Calculated properties

gaseous Cu(PMe3), name: (trimethylphosphine)copper
functional: binary-encounter-Bethe (BEB) theory on Hartree-Fock orbitals with an ωB97M-V threshold
remark: not checked against measurements; Hartree-Fock's electronic state may differ from DFT's
electron-impact ionization rate constant (Maxwellian EEDF, Te = 2 eV): 3.7e-15 m³/s
electron-impact ionization rate constant (Maxwellian EEDF, Te = 3 eV): 1.2e-14 m³/s
electron-impact ionization rate constant (Maxwellian EEDF, Te = 5 eV): 3.8e-14 m³/s
electron-impact ionization rate constant (Maxwellian EEDF, Te = 10 eV): 1.3e-13 m³/s

gaseous AlH2(OMe), name: dihydrido(methoxo)aluminium
functional: binary-encounter-Bethe (BEB) theory on Hartree-Fock orbitals with an ωB97M-V threshold
remark: not checked against measurements
electron-impact ionization rate constant (Maxwellian EEDF, Te = 2 eV): 1.6e-16 m³/s
electron-impact ionization rate constant (Maxwellian EEDF, Te = 3 eV): 1.4e-15 m³/s
electron-impact ionization rate constant (Maxwellian EEDF, Te = 5 eV): 1e-14 m³/s
electron-impact ionization rate constant (Maxwellian EEDF, Te = 10 eV): 5.4e-14 m³/s

gaseous SnHI, name: hydridoiodotin
functional: binary-encounter-Bethe (BEB) theory on Hartree-Fock orbitals with an ωB97M-V threshold
remark: not checked against measurements
electron-impact ionization rate constant (Maxwellian EEDF, Te = 2 eV): 7.8e-16 m³/s
electron-impact ionization rate constant (Maxwellian EEDF, Te = 3 eV): 5.1e-15 m³/s
electron-impact ionization rate constant (Maxwellian EEDF, Te = 5 eV): 2.6e-14 m³/s
electron-impact ionization rate constant (Maxwellian EEDF, Te = 10 eV): 1e-13 m³/s

gaseous NF, name: nitrogen monofluoride
functional: binary-encounter-Bethe (BEB) theory on Hartree-Fock orbitals with an ωB97M-V threshold
remark: not checked against measurements
electron-impact ionization rate constant (Maxwellian EEDF, Te = 2 eV): 1.3e-17 m³/s
electron-impact ionization rate constant (Maxwellian EEDF, Te = 3 eV): 1.6e-16 m³/s
electron-impact ionization rate constant (Maxwellian EEDF, Te = 5 eV): 1.5e-15 m³/s
electron-impact ionization rate constant (Maxwellian EEDF, Te = 10 eV): 1.1e-14 m³/s

gaseous InMe2(OAc), name: (acetato)dimethylindium
functional: binary-encounter-Bethe (BEB) theory on Hartree-Fock orbitals with an ωB97M-V threshold
remark: not checked against measurements
electron-impact ionization rate constant (Maxwellian EEDF, Te = 2 eV): 2.5e-16 m³/s
electron-impact ionization rate constant (Maxwellian EEDF, Te = 3 eV): 2.3e-15 m³/s
electron-impact ionization rate constant (Maxwellian EEDF, Te = 5 eV): 1.7e-14 m³/s
electron-impact ionization rate constant (Maxwellian EEDF, Te = 10 eV): 9.8e-14 m³/s

gaseous AsH2(OMe), name: methoxyarsine
functional: binary-encounter-Bethe (BEB) theory on Hartree-Fock orbitals with an ωB97M-V threshold
remark: not checked against measurements
electron-impact ionization rate constant (Maxwellian EEDF, Te = 2 eV): 1.9e-16 m³/s
electron-impact ionization rate constant (Maxwellian EEDF, Te = 3 eV): 1.6e-15 m³/s
electron-impact ionization rate constant (Maxwellian EEDF, Te = 5 eV): 1.1e-14 m³/s
electron-impact ionization rate constant (Maxwellian EEDF, Te = 10 eV): 5.8e-14 m³/s

gaseous SnMe(OMe), name: methoxo(methyl)tin
functional: binary-encounter-Bethe (BEB) theory on Hartree-Fock orbitals with an ωB97M-V threshold
remark: not checked against measurements
electron-impact ionization rate constant (Maxwellian EEDF, Te = 2 eV): 5.4e-16 m³/s
electron-impact ionization rate constant (Maxwellian EEDF, Te = 3 eV): 3.4e-15 m³/s
electron-impact ionization rate constant (Maxwellian EEDF, Te = 5 eV): 1.9e-14 m³/s
electron-impact ionization rate constant (Maxwellian EEDF, Te = 10 eV): 8.7e-14 m³/s

gaseous Ta(OH), name: hydroxotantalum
functional: binary-encounter-Bethe (BEB) theory on Hartree-Fock orbitals with an ωB97M-V threshold
remark: not checked against measurements; Hartree-Fock's electronic state may differ from DFT's
electron-impact ionization rate constant (Maxwellian EEDF, Te = 2 eV): 1.3e-15 m³/s
electron-impact ionization rate constant (Maxwellian EEDF, Te = 3 eV): 6e-15 m³/s
electron-impact ionization rate constant (Maxwellian EEDF, Te = 5 eV): 2.4e-14 m³/s
electron-impact ionization rate constant (Maxwellian EEDF, Te = 10 eV): 8.2e-14 m³/s

gaseous TaF3(NH2), name: amidotrifluorotantalum
functional: binary-encounter-Bethe (BEB) theory on Hartree-Fock orbitals with an ωB97M-V threshold
remark: not checked against measurements; Hartree-Fock's electronic state may differ from DFT's
electron-impact ionization rate constant (Maxwellian EEDF, Te = 2 eV): 2.1e-16 m³/s
electron-impact ionization rate constant (Maxwellian EEDF, Te = 3 eV): 1.3e-15 m³/s
electron-impact ionization rate constant (Maxwellian EEDF, Te = 5 eV): 8e-15 m³/s
electron-impact ionization rate constant (Maxwellian EEDF, Te = 10 eV): 4.6e-14 m³/s

gaseous Al(NH3), name: amminealuminium
functional: binary-encounter-Bethe (BEB) theory on Hartree-Fock orbitals with an ωB97M-V threshold
remark: not checked against measurements; a structure keeps a stray imaginary mode
electron-impact ionization rate constant (Maxwellian EEDF, Te = 2 eV): 6.5e-15 m³/s
electron-impact ionization rate constant (Maxwellian EEDF, Te = 3 eV): 1.9e-14 m³/s
electron-impact ionization rate constant (Maxwellian EEDF, Te = 5 eV): 5.3e-14 m³/s
electron-impact ionization rate constant (Maxwellian EEDF, Te = 10 eV): 1.3e-13 m³/s

gaseous Si(NH2)3, name: triamidosilicon
functional: binary-encounter-Bethe (BEB) theory on Hartree-Fock orbitals with an ωB97M-V threshold
remark: not checked against measurements
electron-impact ionization rate constant (Maxwellian EEDF, Te = 2 eV): 7.7e-16 m³/s
electron-impact ionization rate constant (Maxwellian EEDF, Te = 3 eV): 3.9e-15 m³/s
electron-impact ionization rate constant (Maxwellian EEDF, Te = 5 eV): 1.9e-14 m³/s
electron-impact ionization rate constant (Maxwellian EEDF, Te = 10 eV): 8.2e-14 m³/s

gaseous PH2(OH), name: hydroxyphosphine
functional: binary-encounter-Bethe (BEB) theory on Hartree-Fock orbitals with an ωB97M-V threshold
remark: not checked against measurements
electron-impact ionization rate constant (Maxwellian EEDF, Te = 2 eV): 1.6e-16 m³/s
electron-impact ionization rate constant (Maxwellian EEDF, Te = 3 eV): 1.3e-15 m³/s
electron-impact ionization rate constant (Maxwellian EEDF, Te = 5 eV): 7.9e-15 m³/s
electron-impact ionization rate constant (Maxwellian EEDF, Te = 10 eV): 4e-14 m³/s

gaseous GaMe(SMe), name: (methanethiolato)(methyl)gallium
functional: binary-encounter-Bethe (BEB) theory on Hartree-Fock orbitals with an ωB97M-V threshold
remark: not checked against measurements
electron-impact ionization rate constant (Maxwellian EEDF, Te = 2 eV): 7.8e-16 m³/s
electron-impact ionization rate constant (Maxwellian EEDF, Te = 3 eV): 4.6e-15 m³/s
electron-impact ionization rate constant (Maxwellian EEDF, Te = 5 eV): 2.4e-14 m³/s
electron-impact ionization rate constant (Maxwellian EEDF, Te = 10 eV): 1e-13 m³/s

gaseous Ni(MeCp), name: (methylcyclopentadienyl)nickel
functional: binary-encounter-Bethe (BEB) theory on Hartree-Fock orbitals with an ωB97M-V threshold
remark: not checked against measurements; Hartree-Fock's electronic state may differ from DFT's
electron-impact ionization rate constant (Maxwellian EEDF, Te = 2 eV): 1.4e-15 m³/s
electron-impact ionization rate constant (Maxwellian EEDF, Te = 3 eV): 6.6e-15 m³/s
electron-impact ionization rate constant (Maxwellian EEDF, Te = 5 eV): 3e-14 m³/s
electron-impact ionization rate constant (Maxwellian EEDF, Te = 10 eV): 1.3e-13 m³/s

gaseous Al(SiH3)Cl2, name: dichloro(silyl)aluminium
functional: binary-encounter-Bethe (BEB) theory on Hartree-Fock orbitals with an ωB97M-V threshold
remark: not checked against measurements
electron-impact ionization rate constant (Maxwellian EEDF, Te = 2 eV): 2.5e-16 m³/s
electron-impact ionization rate constant (Maxwellian EEDF, Te = 3 eV): 2.4e-15 m³/s
electron-impact ionization rate constant (Maxwellian EEDF, Te = 5 eV): 1.8e-14 m³/s
electron-impact ionization rate constant (Maxwellian EEDF, Te = 10 eV): 9.5e-14 m³/s

gaseous TeMeCl, name: chloro(methyl)tellurium
functional: binary-encounter-Bethe (BEB) theory on Hartree-Fock orbitals with an ωB97M-V threshold
remark: not checked against measurements
electron-impact ionization rate constant (Maxwellian EEDF, Te = 2 eV): 6.3e-16 m³/s
electron-impact ionization rate constant (Maxwellian EEDF, Te = 3 eV): 4e-15 m³/s
electron-impact ionization rate constant (Maxwellian EEDF, Te = 5 eV): 2.1e-14 m³/s
electron-impact ionization rate constant (Maxwellian EEDF, Te = 10 eV): 9.3e-14 m³/s

gaseous SnCl(NMe2)2, name: chlorobis(dimethylamido)tin
functional: binary-encounter-Bethe (BEB) theory on Hartree-Fock orbitals with an ωB97M-V threshold
remark: not checked against measurements; its ionization threshold is unsure
electron-impact ionization rate constant (Maxwellian EEDF, Te = 2 eV): 7.6e-16 m³/s
electron-impact ionization rate constant (Maxwellian EEDF, Te = 3 eV): 5.1e-15 m³/s
electron-impact ionization rate constant (Maxwellian EEDF, Te = 5 eV): 3.1e-14 m³/s
electron-impact ionization rate constant (Maxwellian EEDF, Te = 10 eV): 1.5e-13 m³/s

gaseous Ru(OAc)2, name: bis(acetato)ruthenium
functional: binary-encounter-Bethe (BEB) theory on Hartree-Fock orbitals with an ωB97M-V threshold
remark: not checked against measurements; Hartree-Fock's electronic state may differ from DFT's
electron-impact ionization rate constant (Maxwellian EEDF, Te = 2 eV): 2.5e-16 m³/s
electron-impact ionization rate constant (Maxwellian EEDF, Te = 3 eV): 2.2e-15 m³/s
electron-impact ionization rate constant (Maxwellian EEDF, Te = 5 eV): 1.7e-14 m³/s
electron-impact ionization rate constant (Maxwellian EEDF, Te = 10 eV): 1e-13 m³/s

gaseous Se(CF3)2, name: bis(trifluoromethyl)selenium
functional: binary-encounter-Bethe (BEB) theory on Hartree-Fock orbitals with an ωB97M-V threshold
remark: not checked against measurements
electron-impact ionization rate constant (Maxwellian EEDF, Te = 2 eV): 1.2e-16 m³/s
electron-impact ionization rate constant (Maxwellian EEDF, Te = 3 eV): 1.1e-15 m³/s
electron-impact ionization rate constant (Maxwellian EEDF, Te = 5 eV): 7.8e-15 m³/s
electron-impact ionization rate constant (Maxwellian EEDF, Te = 10 eV): 5e-14 m³/s

gaseous SnH3I, name: trihydridoiodotin
functional: binary-encounter-Bethe (BEB) theory on Hartree-Fock orbitals with an ωB97M-V threshold
remark: not checked against measurements
electron-impact ionization rate constant (Maxwellian EEDF, Te = 2 eV): 6.1e-16 m³/s
electron-impact ionization rate constant (Maxwellian EEDF, Te = 3 eV): 4.2e-15 m³/s
electron-impact ionization rate constant (Maxwellian EEDF, Te = 5 eV): 2.3e-14 m³/s
electron-impact ionization rate constant (Maxwellian EEDF, Te = 10 eV): 9.9e-14 m³/s

gaseous NbF3Cl2, name: dichlorotrifluoroniobium
functional: binary-encounter-Bethe (BEB) theory on Hartree-Fock orbitals with an ωB97M-V threshold
remark: not checked against measurements; Hartree-Fock's electronic state may differ from DFT's
electron-impact ionization rate constant (Maxwellian EEDF, Te = 2 eV): 7.2e-17 m³/s
electron-impact ionization rate constant (Maxwellian EEDF, Te = 3 eV): 9.3e-16 m³/s
electron-impact ionization rate constant (Maxwellian EEDF, Te = 5 eV): 8.7e-15 m³/s
electron-impact ionization rate constant (Maxwellian EEDF, Te = 10 eV): 5.9e-14 m³/s

gaseous CH2CN, name: cyanomethyl radical
functional: binary-encounter-Bethe (BEB) theory on Hartree-Fock orbitals with an ωB97M-V threshold
remark: not checked against measurements
electron-impact ionization rate constant (Maxwellian EEDF, Te = 2 eV): 7.5e-17 m³/s
electron-impact ionization rate constant (Maxwellian EEDF, Te = 3 eV): 7.1e-16 m³/s
electron-impact ionization rate constant (Maxwellian EEDF, Te = 5 eV): 5.4e-15 m³/s
electron-impact ionization rate constant (Maxwellian EEDF, Te = 10 eV): 3.2e-14 m³/s

gaseous Ge(vinyl)2, name: divinylgermanium
functional: binary-encounter-Bethe (BEB) theory on Hartree-Fock orbitals with an ωB97M-V threshold
remark: not checked against measurements
electron-impact ionization rate constant (Maxwellian EEDF, Te = 2 eV): 7.6e-16 m³/s
electron-impact ionization rate constant (Maxwellian EEDF, Te = 3 eV): 4.8e-15 m³/s
electron-impact ionization rate constant (Maxwellian EEDF, Te = 5 eV): 2.5e-14 m³/s
electron-impact ionization rate constant (Maxwellian EEDF, Te = 10 eV): 1.1e-13 m³/s

gaseous Ga(CH2tBu)Cl2, name: dichloro(neopentyl)gallium
functional: binary-encounter-Bethe (BEB) theory on Hartree-Fock orbitals with an ωB97M-V threshold
remark: not checked against measurements
electron-impact ionization rate constant (Maxwellian EEDF, Te = 2 eV): 2.8e-16 m³/s
electron-impact ionization rate constant (Maxwellian EEDF, Te = 3 eV): 3e-15 m³/s
electron-impact ionization rate constant (Maxwellian EEDF, Te = 5 eV): 2.3e-14 m³/s
electron-impact ionization rate constant (Maxwellian EEDF, Te = 10 eV): 1.4e-13 m³/s